HfZr2Ir2CuAl3 (space group No. 38); r2SCAN meta-GGA; 11 component of the elastic stiffness tensor in Voigt notation 196 GPa; 12 component of the elastic stiffness tensor in Voigt notation 142 GPa; 13 component of the elastic stiffness tensor in Voigt notation 139 GPa; 22 component of the elastic stiffness tensor in Voigt notation 260 GPa; 23 component of the elastic stiffness tensor in Voigt notation 98.4 GPa; 33 component of the elastic stiffness tensor in Voigt notation 264 GPa